{"formula": "α-cristobalite SiO2(101) with 4.9 Si-H per nm²", "case": "etch step (*O)3SiH + HF(g) → (*O)3SiF + H2(g) (HF replacing H), simulation box with 1.63 nm² in-plane area", "xc": "r2SCAN+rVV10", "remark": "charges from the smooth valence density", "partial charge (Bader) on the reacting silicon at the transition state [e]": 3.21, "partial charge (Bader) on the reacting fluorine at the transition state [e]": -0.78}